Calculated properties

An O atom (bonded to 1 In, 1 Ga and 1 Zn; 3.62 Å from the defect) at an O vacancy holding two H (charge 0; as two H on metals; the missing O was bonded to 3 Zn; nearest metals Zn at 1.6 Å, Zn at 2.1 Å, Zn at 2.3 Å, Zn at 3.1 Å and In at 3.7 Å) in amorphous InGaZnO4 (cooled at 270 K/ps) was studied in r2SCAN (remark: such values missed their lab check; a learned potential made the glass), where its C_Q(¹⁷O) equals 3.54 MHz and its quadrupolar asymmetry parameter η_Q equals 0.14.